r2SCAN+rVV10 predicts that non-crystalline Se₀.₅₃Si₀.₂₆As₀.₂₁ (remark: a learned potential made the glass) has a density of 3.563 g/cm³, a Young modulus of 15.277 GPa, a mean coordination of 2.723, an average bond distance of 2.342 Å and an energy of formation of -0.255 eV per atom.